Computed values

MACE-MPA-0 (machine-learned potential) gives a neutral nitrogen vacancy (next to 1 Al and 5 Sc) in scandium gallium aluminum nitride Sc3GaAlN5 [Cm] (supercell size: 30 atoms, reference: pure elements) an E_f of 3.23 eV.
DFT (LDA) predicts that a neutral nitrogen vacancy in rocksalt titanium(III) nitride [Fm-3m] (titanium-rich, 32 atoms/cell) (remark: doubtful: it includes the strain energy of another functional's geometry) has an E_f of -0.99 eV.